Task: estimate the r²SCAN result for YScRuSi2 [#119].
Answer: ħω_p (intraband, unscreened) 3.73 eV, lowest unscreened intraband plasma energy over electric-field directions 3.21 eV, ħω of the lowest plasmon 16.67 eV, total solar absorptance of an opaque surface 49 %, luminous transmittance of a 10 nm thick film 23 % and width of the hyperbolic region 0.00 eV

Task: estimate the r²SCAN result for Ca2Ni5Zn12 [R-3m].
Answer: ħω_p (intraband, unscreened) 3.95 eV, lowest unscreened intraband plasma energy over electric-field directions 3.40 eV, ħω of the lowest plasmon 12.51 eV, −ε′/ε″ (633 nm) 0.51, total solar absorptance of an opaque surface 33 % and luminous transmittance of a 10 nm thick film 29 %

Q: What does r²SCAN give for Mn2Ge [#189]?
A: The ħω_p (intraband, unscreened) is 3.44 eV, the lowest unscreened intraband plasma energy over electric-field directions is 3.12 eV, the ħω of the lowest plasmon is 18.99 eV, the −ε′/ε″ (633 nm) is 0.11, the total solar absorptance of an opaque surface is 44 % and the luminous transmittance of a 10 nm thick film is 24 %.

Q: What does r²SCAN give for PtAuGa4 [P4/mmm]?
A: The ħω_p (intraband, unscreened) is 7.71 eV, the lowest unscreened intraband plasma energy over electric-field directions is 7.48 eV, the ħω of the lowest plasmon is 14.94 eV, the −ε′/ε″ (633 nm) is 1.2, the total solar absorptance of an opaque surface is 26 % and the luminous transmittance of a 10 nm thick film is 38 %.

Q: What does r2SCAN+rVV10 give for PdN2Se [#63]?
A: The ħω_p (intraband, unscreened) is 2.36 eV, the lowest unscreened intraband plasma energy over electric-field directions is 0.01 eV, the ħω of the lowest plasmon is 12.69 eV, the interband transition threshold is 0.78 eV, the total solar absorptance of an opaque surface is 71 % and the luminous transmittance of a 10 nm thick film is 68 %.

Task: estimate the r²SCAN result for PtGaAl4 [#141].
Answer: ħω_p (intraband, unscreened) 5.66 eV, lowest unscreened intraband plasma energy over electric-field directions 5.58 eV, ħω of the lowest plasmon 16.28 eV, total solar absorptance of an opaque surface 43 %, luminous transmittance of a 10 nm thick film 22 % and width of the hyperbolic region 0.00 eV

Task: estimate the r²SCAN result for CsPa2O6 [Fd-3m].
Answer: ħω_p (intraband, unscreened) 0.94 eV, ħω of the lowest plasmon 1.25 eV, above-plasmon transparency window width 0.00 eV, total solar absorptance of an opaque surface 84 %, luminous transmittance of a 10 nm thick film 93 % and mean imaginary dielectric constant ε₂ due to interband transitions at wavelengths of 800 to 2500 nm 4.2

Task: estimate the r²SCAN result for Sc3Mg2Pd [#65].
Answer: ħω_p (intraband, unscreened) 2.68 eV, lowest unscreened intraband plasma energy over electric-field directions 2.28 eV, ħω of the lowest plasmon 12.24 eV, −ε′/ε″ (633 nm) 0.35, total solar absorptance of an opaque surface 41 % and luminous transmittance of a 10 nm thick film 33 %

Task: estimate the r²SCAN result for ZrAg2Zn [#216].
Answer: ħω_p (intraband, unscreened) 3.91 eV, ħω of the lowest plasmon 11.72 eV, total solar absorptance of an opaque surface 47 %, luminous transmittance of a 10 nm thick film 29 % and mean imaginary dielectric constant ε₂ due to interband transitions at wavelengths of 800 to 2500 nm 30

Task: estimate the r²SCAN result for Hf2Co3Ir [#166].
Answer: ħω_p (intraband, unscreened) 2.78 eV, lowest unscreened intraband plasma energy over electric-field directions 2.50 eV, ħω of the lowest plasmon 17.83 eV, total solar absorptance of an opaque surface 39 %, luminous transmittance of a 10 nm thick film 16 % and width of the hyperbolic region 0.00 eV

Task: estimate the r²SCAN result for Sc4Rh2PdZn [#166].
Answer: ħω_p (intraband, unscreened) 4.97 eV, lowest unscreened intraband plasma energy over electric-field directions 4.81 eV, ħω of the lowest plasmon 12.58 eV, −ε′/ε″ (633 nm) 0.22, total solar absorptance of an opaque surface 40 % and luminous transmittance of a 10 nm thick film 46 %

Task: estimate the r²SCAN result for Sc4Rh3Al16 [P4/mmm].
Answer: ħω_p (intraband, unscreened) 2.91 eV, lowest unscreened intraband plasma energy over electric-field directions 2.30 eV, ħω of the lowest plasmon 16.09 eV, total solar absorptance of an opaque surface 43 %, luminous transmittance of a 10 nm thick film 20 % and width of the hyperbolic region 0.00 eV

Task: estimate the r²SCAN result for Ti3Al2O [#213].
Answer: ħω_p (intraband, unscreened) 1.62 eV, ħω of the lowest plasmon 16.29 eV, total solar absorptance of an opaque surface 45 %, luminous transmittance of a 10 nm thick film 23 % and mean imaginary dielectric constant ε₂ due to interband transitions at wavelengths of 800 to 2500 nm 37

Q: What does r²SCAN give for AgAu3Ga [P21/m]?
A: The ħω_p (intraband, unscreened) is 7.03 eV, the lowest unscreened intraband plasma energy over electric-field directions is 6.55 eV, the −ε′/ε″ (633 nm) is 1.3, the total solar absorptance of an opaque surface is 22 %, the luminous transmittance of a 10 nm thick film is 30 % and the width of the hyperbolic region is 0.00 eV.

Task: estimate the r²SCAN result for TiMnGa2 [#123].
Answer: ħω_p (intraband, unscreened) 5.04 eV, lowest unscreened intraband plasma energy over electric-field directions 4.75 eV, ħω of the lowest plasmon 15.83 eV, total solar absorptance of an opaque surface 45 %, luminous transmittance of a 10 nm thick film 29 % and width of the hyperbolic region 0.00 eV

Task: estimate the r²SCAN result for Ca2Au3Ga4Al [#115].
Answer: ħω_p (intraband, unscreened) 5.85 eV, lowest unscreened intraband plasma energy over electric-field directions 5.14 eV, ħω of the lowest plasmon 12.75 eV, −ε′/ε″ (633 nm) 0.30, total solar absorptance of an opaque surface 33 % and luminous transmittance of a 10 nm thick film 33 %